Computed values

In4P3Sb (I-42m) was studied in PET-OMat-S (machine-learned potential), where its formation energy from the elements equals -0.17 eV/atom.
intermetallic Hf2Cr3Mn (R-3m) was studied in DFT-HSE06, where its compression modulus equals 219 GPa.
Pt4SiGe3 (Pmm2) (on the lattice of Sn4SiGe3) was studied in DFT (LDA), where its density of electronic states g(E) within roughly 0.2 eV on either side of the Fermi level equals 0.859 states/eV per atom.
Within DFT-HSE06, PbCdSn2TeSe3 (Pmmm) is found to have a computed energy gap of 0.00 eV.
Within DFT-HSE06, SrScCuTe3 (P21/m) (remark: doubtful: it includes the strain energy of another functional's geometry) is found to have a formation energy from the elements of -1.33 eV/atom.
NaCaLaBr6 (sodium calcium lanthanum bromide) (P3) was studied in DFT-HSE06, where its V/N equals 28.4 Å^3/atom.
Within LDA+SOC, HfCu2In (Fm-3m) is found to have a density of electronic states g(E) within roughly 0.2 eV on either side of the Fermi level of 0.322 states/eV per atom and a mean carrier speed at the Fermi energy of 7.194 10⁵ m/s.
Ag5Al (P4/mmm) (at 1.5 GPa) was studied in DFT-HSE06, where its min. optical phonon freq. at Γ (imag. as negative) equals 59.03 cm⁻¹.
Experiment gives Ba3V2O8 (R-3m) at ambient pressure a static permittivity of 13 (ceramic, at microwave frequency). palmierite-type Ba3V2O8 (P = 8 GPa) was studied in DFT-PBEsol, where its static dielectric constant κ equals 18.1.
Within DFT-r2SCAN, RbTlO2 (rubidium thallium oxide) (R3m) is found to have a crystal density of 7.871 g/cm^3, a mean nearest-neighbour (NN) spacing of 2.456 angstrom, a lattice constant a of 3.465 angstrom, a unit cell dimension c of 19.59 angstrom and a mean bond length between the Rb site and its 6 nearest neighbours of 2.874 angstrom.
Within PBEsol+D3(BJ), MgHg3SSe2Te (Cm) (+2.4% biaxial strain in the (100) plane, other dimensions held) (remark: doubtful: the gap is so narrow that the bands may be crossed or inverted) is found to have a computed min. direct gap of 0.079 eV.
Within DFT-r2SCAN, Cd2Zn3STe4 (R3m) is found to have a harmonic average of the effective mass of holes over crystal directions of 0.253 m0.
Within r2SCAN+D3(BJ), La2STeH2 (P-3m1) is found to have an average electronic part of the relative permittivity of 7.695, a directionally averaged long-wavelength refractive index of 2.774 and a birefringence (n_e − n_o) of -0.023.
Within DFT-PBEsol, ordered Hg0.5Zn0.5S (Pna21) is found to have an electron band mass of 0.08 m0.
WTi2S2Se4 (Cm) was studied in DFT-r2SCAN (remark: doubtful: it includes the strain energy of another functional's geometry), where its formation energy from the elements equals -1.02 eV/atom.
Within HSE12, intermetallic FePtNi10 (C2/m) is found to have a net spin moment of 1.06 μB per atom.
Within DFT-PBEsol, BaSb (barium antimonide) (P-6m2) is found to have a formation energy from the elements of -0.98 eV/atom.
Within DFT-r2SCAN, TiIrCo2 (P4/mmm) (on the lattice of TiIrPt2) (remark: doubtful) is found to have a net spin moment of 0.73 μB per atom.
Nb3Se2 (niobium selenide) (I4/mmm) was studied in rVV10, where its V/N equals 20.4 Å^3/atom.
Co2TaSi2 (cobalt tantalum silicide) (Fmmm) was studied in DFT-HSE06, where its density of electronic states g(E) within roughly 0.4 eV on either side of the Fermi level equals 0.298 states/eV per atom and its frequency of the highest optical mode at Γ in the computed cell equals 577.1 cm⁻¹.
Hf3Se3S2Te (P1) was studied in rVV10, where its harmonic average of the effective mass of holes over crystal directions equals 0.311 m0, its G_Hill equals 21.41 GPa, its polycrystalline Young's modulus (Hill) equals 52.85 GPa, its frequency of the highest optical mode at Γ in the computed cell equals 289.8 cm⁻¹, its alloy formation enthalpy from the R3 parent compounds Hf3Se5Te and Hf3S5Te equals 0.216 meV atom⁻¹ and its ν_H equals 0.234.
intermetallic HfZrPt2Ga4 (Amm2) (P = 8 GPa) was studied in DFT-PBEsol, where its min. optical phonon freq. at Γ (imag. as negative) equals 83.52 cm⁻¹.
Li2BaSiO4 (I-42m) was studied in rigid-ion Morse (force field), where its stiffness matrix element C44 equals 28.11 GPa, its ν_H equals 0.305, its polycrystalline longitudinal sound velocity equals 5.654 km/s, its speed of sound (shear waves, polycrystal) equals 2.996 km/s and its Debye characteristic temperature from elastic data equals 431.2 K.
LaAgCdSb2 (P3m1) (at 2 GPa) was studied in DFT-r2SCAN (remark: without LO-TO splitting), where its ω_max(Γ) equals 151 cm⁻¹.
intermetallic Nb2TaV3 (R-3m) was studied in SevenNet-0 (machine-learned potential), where its speed of sound (shear waves, polycrystal) equals 2.111 km/s and its Debye characteristic temperature from elastic data equals 281.6 K.
InAlAsSb (P2221) was studied in HSEsol, where its computed min. direct gap equals 0.854 eV.
intermetallic Ca3In2Al (Cmmm) (using the Ca3In2Sn cell parameters) was studied in BEEF-vdW, where its computed energy gap equals 0.00 eV.
Within HSEsol, Ca2ScSe3 (calcium scandium selenide) (C2/m) is found to have a V/N of 23.0 Å^3/atom.
Within N12, CuAl2AsS2 (I-4m2) is found to have a harmonic average of the effective mass of holes over crystal directions of 0.528 m0, a G_Hill of 37.89 GPa, a polycrystalline Young's modulus (Hill) of 98.56 GPa, a stiffness matrix element C11 of 150.1 GPa and a stiffness matrix element C12 of 36.55 GPa.
Hg2Mg3S5 (R3m) was studied in HSEsol, where its computed min. direct gap equals 1.837 eV and its harmonic average of the effective mass of holes over crystal directions equals 0.433 m0.
Within DFT-HSE06, Ti2B (R3m) is found to have a V/N of 13.1 Å^3/atom.
Within DFT-PBEsol, BeZnS2 (beryllium zinc sulfide) (Pmc21) (remark: without LO-TO splitting) is found to have an ω_max(Γ) of 584 cm⁻¹.